Task: estimate the GGA-PBEsol result for phosphorus on the nitrogen site (PN) in SrIrBN in P4/nmm, #129 (1 in every 8 substituted).
Answer: D(E) averaged from about 0.4 eV below to about 0.4 eV above E_F 0.486 states/eV per atom

Task: estimate the HSE result for Sb substituting for Hf (4-fold site) in Hf3Ge2 in P4/mbm (1 in 18).
Answer: D(E) averaged from about 0.4 eV below to about 0.4 eV above E_F 0.414 states/eV per atom

Q: What does DFT-LDA give for tantalum on the niobium site (TaNb) in cubic BaNbO3 (1 in every 7 substituted)?
A: The D(E) averaged from about 0.4 eV below to about 0.4 eV above E_F is 0.243 states/eV per atom.

Task: estimate the GGA-PBEsol result for a neutral Al-on-Y antisite in YRhAl5 in P4/mmm (56-atom cell).
Answer: D(E) averaged from about 0.4 eV below to about 0.4 eV above E_F 0.297 states/eV per atom

Task: estimate the r2SCAN+rVV10 result for niobium on the palladium site (NbPd) in delafossite PdCoO2 in R-3m, #166 (1 in every 7 substituted).
Answer: D(E) averaged from about 0.4 eV below to about 0.4 eV above E_F 0.239 states/eV per atom

Task: estimate the GGA-PBEsol result for a neutral vacant aluminum site (VAl) (next to 3 Al and 7 Mg) in BaMg7Al5 in Cm, #8 (supercell of 26 atoms).
Answer: D(E) averaged from about 0.4 eV below to about 0.4 eV above E_F 0.407 states/eV per atom

Task: estimate the HSEsol result for Fe6B2Si in Immm, #71.
Answer: D(E) averaged from about 0.4 eV below to about 0.4 eV above E_F 0.310 states/eV per atom, DOS spin polarization near E_F -31.82 % and maximum local spin moment 2.905 μB

Task: estimate the SOGGA result for VRu5 in P1.
Answer: D(E) averaged from about 0.4 eV below to about 0.4 eV above E_F 0.897 states/eV per atom

Task: estimate the r2SCAN+D3(BJ) result for lithium on the silver site (LiAg) (next to 8 Ag and 4 Ga) in ordered Ag3Ga0.5Al0.5 in P4/mmm, #123 (1 in every 24 substituted).
Answer: D(E) averaged from about 0.4 eV below to about 0.4 eV above E_F 0.276 states/eV per atom

Q: What does HSE06+D3(BJ) give for a neutral vacant tellurium site (VTe) (2-fold site) in TaPtTe5 in P21/m, #11 (supercell of 28 atoms)?
A: The D(E) averaged from about 0.4 eV below to about 0.4 eV above E_F is 0.264 states/eV per atom.

Q: What does GGA-PBEsol give for SiBi3S6 in Cmc21?
A: The D(E) averaged from about 0.4 eV below to about 0.4 eV above E_F is 0.341 states/eV per atom.

Task: estimate the SOGGA result for indium on the zinc site (InZn) (next to 4 Al and 8 Pt) in Pt4Zn3Al in C2/m, #12 (1 in every 12 substituted) (remark: doubtful).
Answer: D(E) averaged from about 0.4 eV below to about 0.4 eV above E_F 0.189 states/eV per atom

Q: What does GGA-PBEsol give for Pd substituting for Au in NaAuGe in Imm2 (1 in 8)?
A: The D(E) averaged from about 0.4 eV below to about 0.4 eV above E_F is 0.321 states/eV per atom.

Q: What does MS-B86bl give for Ti2TaW2N5 in P3m1, #156?
A: The D(E) averaged from about 0.4 eV below to about 0.4 eV above E_F is 0.417 states/eV per atom.

Q: What does r2SCAN+D3(BJ)-ATM give for a neutral interstitial oxygen atom (O_i) in Zr4AlN2 in Cmcm, #63 (supercell of 28 atoms)?
A: The D(E) averaged from about 0.4 eV below to about 0.4 eV above E_F is 0.362 states/eV per atom.

Q: What does HSE give for a neutral vacant phosphorus site (VP) (4-fold site) in Mo2P3 in P-6m2, #187 (supercell of 35 atoms)?
A: The D(E) averaged from about 0.4 eV below to about 0.4 eV above E_F is 0.229 states/eV per atom.